DFT results

Compound & Symmetry & Method & Result \\
\hline
α-iron(III) fluoride & - & r²SCAN+U & theoretical least direct gap 4.15 eV \\
cubic Li$_{2}$YScC$_{2}$ & F$\bar{4}$3m & r2SCAN & theoretical least direct gap 1.15 eV \\
rhombohedral RhBO$_{3}$ & R$\bar{3}$c & HSE06 & theoretical least direct gap 3.23 eV \\
hexagonal lithium borocarbide (LiBC) & P6$_{3}$/mmc & HSE06 & theoretical least direct gap 1.95 eV; density 2.19 g/cm³; energy above competing phases -96 meV/atom \\